Simulation summary

GGA-PBEsol predicts that Cu2NiSnO4 [P2/m] (↑↓↑↓ spin order) has a largest atomic spin magnetic moment of 1.483 μ_B and a magnetic energy difference E − E(FM start) of -16.04 meV per Ni atom. HSE gives Ca2MgPt4Ge3 [P-4m2] (biaxial ε_∥ = -1%, (110) plane) a calculated bandgap of 0.00 eV. HSE predicts that AgZnGaS3 [Cm] has an electron effective mass m* of 0.20 m₀. HSE06+BSE predicts that LaLu2TaO7 [Cmcm] (remark: doubtful) has an electron–hole binding energy of the lowest direct excitonic state of 0.652 eV and an E_opt (first bright exciton) of 4.756 eV.